{"formula": "BrCl₅Cs₂Os", "sg": "I4mm", "xc": "r2SCAN-L", "largest spin moment on one atom [μB]": 1.437}
{"formula": "Ir₄RuW₅ (1 0 1) surface", "sg": "P4/mmm", "case": "10.9-Å-thick slab", "xc": "HSE", "theoretical band gap [eV]": 0.00}